{"formula": "tBuCOOH adsorbed on bare Ru(0001)", "case": "not dissociated, surface concentration 0.99E14 cm-2", "xc": "vdW-DF2", "shortest O_ads–Ru_surf bond distance [Å]": 2.24}